Computed values

crystal; space group; case; functional; remark; result
Ni2YSi2; I4/mmm, #139; +1.6% [100] uniaxial strain; PBE+rVV10L; -; mean density of states in a window of roughly ±0.2 eV centred on EF 0.595 states/eV per atom
MnFeCo3Ni3; P4mm; -; DFT (LDA); -; "mean density of states in a window of roughly ±0.2 eV centred on EF 1.257 states/eV per atom; spin polarisation in the vicinity of the Fermi level -9.90 %; largest on-site spin moment 2.772 μB"
ordered Hf0.2Ti0.8N; I4/m, #87; -; vdW-DF-cx; -; mean density of states in a window of roughly ±0.2 eV centred on EF 0.417 states/eV per atom
W2ZrN3; I4/mmm, #139; -; DFT-PBE; -; mean density of states in a window of roughly ±0.2 eV centred on EF 0.519 states/eV per atom
HgIr3N; Pm-3m, #221; -; MS2; -; mean density of states in a window of roughly ±0.2 eV centred on EF 0.857 states/eV per atom
PtPdSi2; Pmc2_1, #26; lattice parameters set to PdNiSi2 values; DFT-r2SCAN; -; mean density of states in a window of roughly ±0.2 eV centred on EF 0.215 states/eV per atom
hexagonal InNi2; P6_3/mmc, #194; -; DFT-PBEsol; -; mean density of states in a window of roughly ±0.2 eV centred on EF 0.680 states/eV per atom
orthorhombic PtSi; Pnma, #62; -; RPBE; -; mean density of states in a window of roughly ±0.2 eV centred on EF 0.243 states/eV per atom
Ge2ZrNbO6; Amm2, #38; -; DFT-PBE; -; mean density of states in a window of roughly ±0.2 eV centred on EF 0.340 states/eV per atom
RuBC; P-6m2, #187; -; RPBE; not the ground state; "mean density of states in a window of roughly ±0.2 eV centred on EF 0.690 states/eV per atom; Fermi-surface average of vF 4.020 10⁵ m/s; spin polarisation in the vicinity of the Fermi level -8.38 %; largest on-site spin moment 0.867 μB"
VScPSb; P6_3mc, #186; at p = 15 GPa; SCAN; doubtful; mean density of states in a window of roughly ±0.2 eV centred on EF 0.231 states/eV per atom
Au5Sr; P6/mmm, #191; +0.75% [0001] uniaxial strain; PW91; -; mean density of states in a window of roughly ±0.2 eV centred on EF 0.334 states/eV per atom
Fe5Pd; P-6m2, #187; lattice parameters set to PdNi5 values; revPBE; -; "mean density of states in a window of roughly ±0.2 eV centred on EF 1.144 states/eV per atom; spin polarisation in the vicinity of the Fermi level -73.18 %; largest on-site spin moment 2.687 μB"
NbTiO4; I-4m2, #119; +1.6% (001) biaxial strain; DFT-PBE; -; "mean density of states in a window of roughly ±0.2 eV centred on EF 0.578 states/eV per atom; spin polarisation in the vicinity of the Fermi level 65.69 %; largest on-site spin moment 0.434 μB; strain energy Es 4.967 meV per atom; average in-plane normal stress (+ tensile, − compressive) 4.228 GPa"
1T-NbTe2; P-3m1; +3.38% shear strain between [1-100] and [0001]; DFT (LDA); -; "mean density of states in a window of roughly ±0.2 eV centred on EF 0.633 states/eV per atom; Fermi-surface average of vF 4.689 10⁵ m/s; strain energy Es 2.159 meV per atom; shear stress τ 0.821 GPa"
HgPtO2; R-3m; -; DFT-PBE; -; "mean density of states in a window of roughly ±0.2 eV centred on EF 0.848 states/eV per atom; Fermi-surface average of vF 3.585 10⁵ m/s"
Ag4CaPSb; R3m, #160; -; DFT-PBE; -; mean density of states in a window of roughly ±0.2 eV centred on EF 0.145 states/eV per atom
CrHf4N5; I4/m, #87; -; RPBE; -; "mean density of states in a window of roughly ±0.2 eV centred on EF 0.390 states/eV per atom; spin polarisation in the vicinity of the Fermi level 14.37 %; largest on-site spin moment 2.106 μB"
VPt2Se6; P-3m1; -; rev-vdW-DF2; -; "mean density of states in a window of roughly ±0.2 eV centred on EF 0.404 states/eV per atom; spin polarisation in the vicinity of the Fermi level 67.87 %; largest on-site spin moment 1.462 μB"
Mo2Co2NiSi4; P3m1; -3% biaxial strain in the (0001) plane; DFT-PBEsol; -; "mean density of states in a window of roughly ±0.2 eV centred on EF 0.387 states/eV per atom; strain energy Es 25.42 meV per atom; average in-plane normal stress (+ tensile, − compressive) -10.42 GPa"
Ni2PtIrSi4; Pm, #6; +2% (100) biaxial strain; DFT-r2SCAN; -; mean density of states in a window of roughly ±0.2 eV centred on EF 0.290 states/eV per atom
AlBP2; P-3m1, #164; at p = 1.5 GPa; PBE+D3(BJ); -; mean density of states in a window of roughly ±0.2 eV centred on EF 0.292 states/eV per atom
CsCl-type AlCo; -; -; PBE+SOC; -; "mean density of states in a window of roughly ±0.2 eV centred on EF 0.447 states/eV per atom; Fermi-surface average of vF 3.074 10⁵ m/s"
Pb3SiGe4; P3m1, #156; -; PBEsol+D3(BJ); -; mean density of states in a window of roughly ±0.2 eV centred on EF 0.151 states/eV per atom
BaCaNb2O6; Amm2; -; DFT-PBEsol; doubtful; mean density of states in a window of roughly ±0.2 eV centred on EF 0.248 states/eV per atom
Ti2ZrHfSi4; Pm, #6; +2.25% (010) biaxial strain; vdW-DF2; -; mean density of states in a window of roughly ±0.2 eV centred on EF 0.327 states/eV per atom
PbBi2Ca; P4/mmm, #123; +0.5% [100] uniaxial strain; DFT-PBEsol; -; "mean density of states in a window of roughly ±0.2 eV centred on EF 0.595 states/eV per atom; Fermi-surface average of vF 6.821 10⁵ m/s; strain energy Es 0.014 meV per atom; uniaxial normal stress (compression negative) 0.099 GPa"
HfSi2; Immm; -; DFT-PBEsol; -; "mean density of states in a window of roughly ±0.2 eV centred on EF 0.558 states/eV per atom; Fermi-surface average of vF 5.795 10⁵ m/s"
β-LiAl; Fd-3m; -; rSCAN; -; mean density of states in a window of roughly ±0.2 eV centred on EF 0.139 states/eV per atom
Ni3PtGe2Si2; Pm, #6; -; DFT (LDA); -; mean density of states in a window of roughly ±0.2 eV centred on EF 0.311 states/eV per atom
Zn2Mg6CN; P4/mmm, #123; +1.6% biaxial strain in (100), no Poisson relaxation; DFT-PBE; -; "mean density of states in a window of roughly ±0.2 eV centred on EF 0.332 states/eV per atom; strain energy Es 3.799 meV per atom; average in-plane normal stress (+ tensile, − compressive) 2.259 GPa"
Mn6SiSnC2; P4/mmm, #123; +2.4% (001) biaxial strain; DFT-r2SCAN; -; "mean density of states in a window of roughly ±0.2 eV centred on EF 0.689 states/eV per atom; spin polarisation in the vicinity of the Fermi level -34.03 %; largest on-site spin moment 2.854 μB"